{"formula": "InGa6P3As4", "sg": "R3m", "case": "+2% biaxial strain in the (0001) plane", "xc": "r2SCAN", "ε_zz (z normal to the (0001) plane) [%]": -0.842}
{"formula": "InGa6As3Sb4", "sg": "No. 160", "case": "(0001) in-plane biaxial strain of -2%", "xc": "r2SCAN", "ε_zz (z normal to the (0001) plane) [%]": 0.958}
{"formula": "CrSn2", "sg": "No. 180", "case": "(0001) in-plane biaxial strain of +0.75%", "xc": "PBEsol", "ε_zz (z normal to the (0001) plane) [%]": -0.366}
{"formula": "D019 Fe3Ga", "case": "(0001) in-plane biaxial strain of -2%", "xc": "PBEsol", "ε_zz (z normal to the (0001) plane) [%]": 1.094}